{"formula": "Pd2Pt5Al", "sg": "I4/mmm", "xc": "DFT (r2SCAN)", "calculated band gap with spin-orbit coupling [eV]": 0.00}
{"formula": "potassium cobalt fluoride (K4Co3F12)", "sg": "C2/m", "xc": "hybrid DFT (HSE06)", "calculated band gap [eV]": 2.53}
{"formula": "Ag3Te", "sg": "I4/mmm", "xc": "DFT (r2SCAN)", "colour CIELAB (L*)": 76, "colour CIELAB (a*)": -3, "colour CIELAB (b*)": 2, "colour CIELAB (C*)": 3}
{"formula": "CaCuSbTe3", "sg": "P21/m", "xc": "r²SCAN+rVV10", "quadrupole coupling size (Cu) [MHz]": 13.4, "highest NQR line (Cu) [MHz]": 6.75, "field gradient Vzz (Sb) [×10²¹ V/m²]": -6.46, "field gradient's asymmetry (Sb)": 0.64, "quadrupole coupling size (Sb) [MHz]": 84.8, "highest NQR line (Sb) [MHz]": 23.8}
{"formula": "C25H30Cl2FeN6O8", "sg": "P1", "xc": "r²SCAN+rVV10", "mean Bader charge (N) [e]": -1.28, "mean Bader charge (H) [e]": 0.08, "mean Bader charge (Fe) [e]": 1.32, "mean Bader charge (C) [e]": 0.23, "mean Bader charge (O) [e]": -1.06, "mean Bader charge (Cl) [e]": 3.29}
{"formula": "Sc-Ru-Zn compound Sc2Ru3Zn", "sg": "R-3m", "xc": "DFT (r2SCAN)", "unscreened plasma energy of free electrons [eV]": 4.21, "least unscreened plasma energy over polarisations [eV]": 4.00, "lowest plasmon [eV]": 9.89, "plasmonic quality −ε1/ε2 at 633 nm": 0.29, "sunlight absorbed by an opaque piece [%]": 35, "daylight through a 10 nm film [%]": 18}
{"formula": "rubidium calcium cerium sulfide (Rb2CaCeS4)", "sg": "P2/m", "xc": "r²SCAN+rVV10", "band centre from the valence band top (filled shells, S 3p) [eV]": -1.18}
{"formula": "Si2Se3S", "sg": "Cm", "xc": "hybrid DFT (HSE06)", "calculated band gap [eV]": 2.90}